Calculated properties

LDA predicts that a two-dimensional crystal of rhombohedral Sb2Te3 (1 layer) has a theoretical band gap of 0.7 eV. In experiments on bulk Sb2Te3 (tetradymite, R-3m), the band gap is 0.3 eV (298 K). PET-OMat-S (machine-learned potential) predicts that a neutral Ir-site vacancy (V_Ir) in half-Heusler IrMnSb (24-atom cell, from the pure elements) has a formation enthalpy of 1.3 eV. GGA-PBE gives a substitutional Ni atom (Ni_Fe) in Fe (No. 139) (under +3% of biaxial strain in the (001) plane, 6.25% Ni) a density of electronic states g(E) within roughly 0.4 eV on either side of the Fermi level of 0.927 states/eV per atom, a spin polarization around the Fermi energy of -4.35 %, a total magnetization of the cell of 37.17 μ_B and a largest on-site spin moment of 2.476 μ_B. GGA-PBEsol gives a Ga dopant on a Cd site (Ga_Cd) in KCdSb (No. 129) (1 in 8) a substitutional energy of 0.2 eV. GGA-PBE gives Ta3Ti(110) (No. 225) (9.3 Å film) a theoretical band gap of 0.0 eV. GGA-PBEsol predicts that a two-dimensional crystal of Al4Te2SeS has an a-axis lattice constant of 3.845 angstrom, a b-axis lattice constant of 6.658 angstrom and a vertical height h between the lowest and highest atoms of 5.081 angstrom. r²SCAN predicts that Hf3ZrO8 (No. 38) has a theoretical maximum gap around the Fermi energy of 4.961 eV and a theoretical highest occupied to lowest unoccupied eigenvalue gap of 4.961 eV. GGA-PBEsol gives InGa2P3 (No. 156) an a-axis lattice constant of 3.945 angstrom, a c-axis length of 9.707 angstrom, a density ρ of 4.407 g/cc, an average nearest-neighbor distance of 2.380 angstrom and a shortest interatomic distance of 2.343 angstrom. GGA-PBEsol predicts that ZnSiSb2(11-20) (No. 160) (8.5 Å film) (remark: doubtful) has a density of electronic states g(E) within roughly 0.2 eV on either side of the Fermi level of 0.142 states/eV per atom. HSE06@PBE predicts that theta-Al2O3(100) (17.2 Å film) has a theoretical band gap of 6.1 eV. Experimentally, bulk Al2O3 (θ, C2/m) has a band gap of 7.4 eV. PBEsol+D3(BJ) predicts that a sheet of BaSnF4 (P4/nmm) (2 layers) has an IP of 5.5 eV. GGA-PBE gives the (11-20) surface of Hg2STe (R3m) (6.5 Å film) an E_vac − E_CBM of 4.4 eV.